Calculations on C at a substitutional site neighboring Au at a substitutional site in diamond cubic silicon in #227 (charge -1, spin 1, about C3v symmetry, nucleus: Si with 4 Si at 2.36 to 2.37 Å, 5.97 Å from the atom with the most spin, mean of 6 alike) with DD-PBE0 on HSE06 geometries (remark: the isotropic part lacks core polarization) yield an A_iso(²⁹Si) of -14.3 MHz and a b(²⁹Si) (A∥ = a + 2b) of -2.19 MHz.
Calculations on Fe incorporated on the Si sublattice in α-quartz silica in #154 (charge +1, spin 3/2, about C2 symmetry, nucleus: Si with 4 O at 1.60 to 1.69 Å, 3.13 Å from the atom with the most spin, mean of 2 alike) with DD-PBE0 on HSE06 geometries (remark: the isotropic part lacks core polarization) yield an A_iso(²⁹Si) of -9.42 MHz and a b(²⁹Si) (A∥ = a + 2b) of -0.92 MHz.
With PBEsol on HSE06 geometries, we obtain for an interstitial F atom neighboring O incorporated on the C sublattice in 4H-silicon carbide (4H polytype, charge 0, spin 1/2, on the quasi-cubic site of C, about Cs symmetry, nucleus: Si with 3 C at 1.84 to 1.85 Å and 1 F at 1.98 Å, with the most spin) (remark: the isotropic part lacks core polarization) an A_iso(²⁹Si) of -57.7 MHz and a b(²⁹Si) (A∥ = a + 2b) of -37.0 MHz.
Calculations on a vacancy of N next to a vacancy of Si in Si2N2O in Cmc21 (charge +1, spin 1, about C1 symmetry, nucleus: Si with 1 O at 1.62 Å and 3 N at 1.72 to 1.74 Å, 1.72 Å from the atom with the most spin, mean of 2 alike) with r2SCAN on HSE06 geometries (remark: the isotropic part lacks core polarization) yield an A_iso(²⁹Si) of 16.5 MHz and a b(²⁹Si) (A∥ = a + 2b) of -0.27 MHz.
With DD-PBE0 on HSE06 geometries, we obtain for an interstitial H atom neighboring a N monovacancy in β-silicon nitride (charge -3, spin 1/2, on the N site with 3 Si at a mean 1.74 Å, about Cs symmetry, nucleus: Si with 4 N at 1.69 to 1.77 Å, 3.41 Å from the atom with the most spin) (remark: the isotropic part lacks core polarization) an A_iso(²⁹Si) of -44.1 MHz and a b(²⁹Si) (A∥ = a + 2b) of -2.20 MHz.
With r2SCAN on HSE06 geometries, we obtain for a native Ge interstitial in zinc-blende SiGe (an ordered alloy, charge +1, spin 1/2, about Cs symmetry, nucleus: Si with 4 Ge at 2.42 to 2.44 Å, 2.84 Å from the atom with the most spin) (remark: this charge is never the stable one; the isotropic part lacks core polarization) an A_iso(²⁹Si) of -60.1 MHz and a b(²⁹Si) (A∥ = a + 2b) of 0.87 MHz.